Computed values

Within LAK on r²SCAN geometries, an In atom (bonded to 5 O; 3.80 Å from the defect) at interstitial H (charge -1; as H on metal; nearest metals Zn at 1.7 Å, Ga at 1.7 Å, Ga at 3.1 Å, In at 3.4 Å and In at 3.4 Å) in amorphous InGaZnO4 (remark: such values missed their lab check, which had only other elements; a learned potential made the glass; usually not the lowest form at this charge; includes a lasting rearrangement of the glass) is found to have a C_Q(¹¹⁵In) of -151 MHz.